First-principles data

With r2SCAN, we obtain for Ir2 P1 Y1 [I4_1/amd, No. 141] a shear modulus of 79 GPa and an E of 208 GPa.
With r2SCAN, we obtain for Cr23C6-type Fe23B6 [Fm-3m] a shear modulus of 90 GPa and an E of 234 GPa.
With r2SCAN, we obtain for B1 Ca1 N1 Ni1 [P4/nmm, No. 129] a shear modulus of 80 GPa and an E of 202 GPa.
With r2SCAN+rVV10, we obtain for Cu3 Sb1 Se4 [I-42m, No. 121] a shear modulus of 23 GPa and an E of 62 GPa. Experiment gives it a shear modulus of 19 GPa (298 K) and a Young's modulus of 53 GPa (298 K).